First-principles data

Formula	Symmetry	Case	Functional	Remark	Result
GaP (F-43m) with Cd replacing 1.56% of the Ga atoms (3.9×10²⁰ cm⁻³)	-	neutral dopants in a periodic supercell, undoped r2SCAN lattice parameters, without SOC	DFT-r2SCAN	the same calculation in HSE06 missed its lab check	optical effective mass of the undoped host at the same hole concentration in the rigid-band approximation 0.440 m0; unscreened plasma frequency ħω_p (rigid-band model of the undoped host, same hole density) 1.10 eV
Ga dangling bond (backed by three N) with added NH2 near the interface of Al2SiO5 on GaN(0001)	-	0.8 Å deep in GaN, interface 1, Ga-face (0001) GaN/Al2SiO5	DFT-HSE06	one site in one model; the site was built around H, so may be tight; a lower structure may be missing; the passivant also bonds to other atoms; not checked against measurements	binding energy (positive if bound) relative to a free NH2 radical, Fermi level at the VBM of GaN 1.35 eV
β-gallium sesquioxide	C2/m, no. 12	W_Ga, charge 0, spin 3/2, on the Ga site with 6 O at a mean 2.00 Å, about Cs symmetry, nucleus: Ga with 6 O at 1.93 to 2.09 Å, 3.13 Å from the atom with the most spin, mean of 2 alike	PBEsol on HSE06 geometries	the isotropic part lacks core polarization	isotropic hf interaction constant a of ⁶⁹Ga 106 MHz; Ga-69 dipolar hyperfine constant A_dip (A∥ = A_iso + 2A_dip) 0.81 MHz
bare GaAs(110)	-	F atom (in F3S, which has no bond to the surface; bonded to S; F-S 1.53 Å) of reacted SF6 (split into F3S (with no bond to the surface) and 3 × F (on Ga)), coverage 0.74 per nm²	HSE06 ΔSCF on r²SCAN+rVV10 geometries	its lab check passed, but had no case like this; other products may be lower; less sure, as electrons probably drifted into a level that the hole pulls down; a charge-transfer final state, so the main line may lie higher	BE(F 1s) relative to E_vac of the surface prior to adsorption (single-line experimental calibration) 693.62 eV